1. amorphous InGaZnO4, In atom (with a share of the trapped electrons; neighbours O at 2.10, 2.12, 2.18 and 2.34 Å; nearest metal In at 2.93 Å; 1.58 Å from the defect) at an O vacancy holding one H (charge -1; as H on metal; the missing O was bonded to 2 In, 1 Ga and 1 Zn; nearest metals In at 1.6 Å, In at 2.0 Å, Zn at 2.2 Å, Ga at 3.3 Å and Ga at 3.4 Å): LAK on r2SCAN geometries (remark: such values missed their lab check, which had only other elements; a learned potential made the glass; metals trap two of the electrons, and in HSE06 such forms are almost never as stable as charge +1) quadrupole coupling constant C_Q of ¹¹⁵In 249 MHz, electric-field-gradient (EFG) asymmetry η 0.25
2. initially bare amorphous HfO2, after adsorbing 7.5 HBr per nm², removal of one surface atom as H2O(g), 1.20 nm² cell: rev-vdW-DF2//r2SCAN+rVV10 (remark: not checked against measurements; a rebuilt layer, which a real surface needn't reach; an upper bound; one patch of a glass that a learned potential made) energy cost of removal at the easiest site found, with any ligands abstracted from the surface 1.27 eV
3. a-Si₃N₄ with 4.3 NH₂/nm² and 4.3 NH/nm², reaction N-H* + Hf(NMe2)4 → N-Hf(NMe2)3* + HNMe2 (Hf(NMe2)4 = tetrakis(dimethylamido)hafnium) at a full inhibitor layer of trichloro(propyl)silane (bound by Si(nPr)Cl3 + H* → SiC3H7Cl2* + HCl; 2.6 per nm²), less one molecule per cell,, at a gas pressure of 10 Pa, in a 1.16 nm² simulation cell: transition-state theory on ωB97M-V//r2SCAN+rVV10 (remark: not checked against measurements; its edge-sharing tetrahedra may be unusually reactive; one patch of a glass that a learned potential made; the slab has a lower form; with estimated vibrations) log10 of the net rate per site in s⁻¹ at 150 °C, ignoring competing reactions -11.7, log10 of the net rate per site in s⁻¹ at 250 °C, ignoring competing reactions -10.8, log10 of the net rate per site in s⁻¹ at 350 °C, ignoring competing reactions -10.1
4. gaseous TiClBr, name: bromochlorotitanium: ωB97M-V//ωB97X-D3(BJ) (remark: not checked against measurements) AIE 8.12 eV, vertical electron affinity 1.41 eV
5. SiMe3Cl adsorbed on bare CoSi2(111), ending in a Si-Co-Si trilayer, coverage 0.91 per nm², intact: r2SCAN+rVV10 shortest nonbonded distance from Cl of the adsorbed species to Si of the substrate surface 3.76 Å, largest Si-Cl bond length change upon adsorption 0.011 Å
6. gaseous Cu(CO), name: carbonylcopper: r2SCAN-D4//ωB97X-D3(BJ) (remark: not checked against measurements; a ground state's spin is unsure) electron affinity (adiabatic, anion in loosely held pieces) 0.43 eV, negative-ion vertical detachment energy (ion made up of loosely held fragments) 1.35 eV
7. intermediate of the gas-phase protolysis Ru(EtCp)(dmpd) + HCl → Ru(EtCp)Cl + Hdmpd, singlet, whose only reacting bonds are the old Ru-C and the new H-C; Hdmpd: 2,4-dimethyl-1,3-pentadiene, dmpd: 2,4-dimethylpentadienyl: ωB97M-V//ωB97X-D3(BJ) (remark: not checked against measurements) relative enthalpy at 298 K (vs. separated reactants) 28.5 kJ/mol
8. Mo-terminated A15 Mo3Si(001) / 7 Cl atoms per nm² / Mo2Si-terminated A15 Mo3Si(001) junction, lower layer first, close-packed rows parallel: r2SCAN + Landauer transport (remark: this method missed its lab check on sharp joins of pure metals; an idealized interface; may not be converged; a lower structure may exist) areal resistance 2.31 fΩ m², average probability of electron reflection 65.0 %, Landauer–Büttiker conductance per unit area 0.2816 ×10¹⁵ S/m²